Calculated properties

| Formula | Symmetry | Case | Functional | Remark | Surface energy γ [J/m2] |
|---|---|---|---|---|---|
| CaBaF₄(021) surface | Cmc2₁, No. 36 | - | r2SCAN+rVV10 | - | 0.57 |
| Tl2SnTe3 | Pnma | (001) surface | r²SCAN | perhaps lowered by a distortion | 0.17 |
| InBiS₂(101̄7) surface | R3̄m, No. 166 | - | r2SCAN+rVV10 | - | 0.35 |
| MnNaCl₄(010) surface | P2/c, No. 13 | - | r2SCAN+rVV10 | - | 0.20 |
| TlNaTe(100) surface | P4/nmm, No. 129 | - | r2SCAN+rVV10 | - | 0.34 |
| In₉Rh₄Sc₁₁(110) surface | Cmmm, No. 65 | - | r2SCAN+rVV10 | - | 1.43 |
| Tl2B12H12 | Fm-3 | (110) surface | r2SCAN+rVV10 | - | 0.17 |
| AuSc₃O(112) surface | I4/mcm, No. 140 | - | r²SCAN | - | 1.68 |
| LaPbCsF₆(001) surface | Imm2, No. 44 | - | r²SCAN | - | 0.31 |
| A15 AuNb₃(310) surface | - | - | r²SCAN | - | 2.39 |
| NiAs-type ScTe(101̄2) surface | - | - | r2SCAN+rVV10 | - | 0.89 |
| Sr2RuTaO6 | P21/c | (100) surface | r²SCAN | - | 1.39 |
| Cu2MoO4 | Fddd | (115) surface | r2SCAN+U | perhaps lowered by a distortion | 0.25 |
| V₃LaO₉(111) surface | P2₁/m, No. 11 | - | r²SCAN | - | 0.44 |
| Ta₇BiO₁₉(101̄0) surface | P6̄c2, No. 188 | - | r²SCAN | - | 1.13 |
| Tb7Cu3Te12 | P1 | (0001) surface | r²SCAN | - | 0.16 |
| beta-AlLi₅O₄(011) surface | - | - | r²SCAN | - | 0.85 |
| TaFeSr₂O₆(100) surface | P2₁/c, No. 14 | - | r²SCAN | - | 1.32 |
| PtNiGe₂(011) surface | P2₁/m, No. 11 | no spin | r²SCAN | - | 1.14 |
| ThRu2Ge2 | I4/mmm | (001) surface | r2SCAN+rVV10 | - | 1.61 |
| Ga₃AgP₂Se₂(001) surface | P4̄m2, No. 115 | - | r²SCAN | may be polar | 0.98 |
| Fe14CoSi | Cmmm | (111) surface | r²SCAN | - | 2.47 |
| C2F6 | C2/m | (021) surface | r2SCAN+rVV10 | - | 0.10 |
| Fe₅Si(101̄2) surface | P3̄m1, No. 164 | - | r²SCAN | - | 2.42 |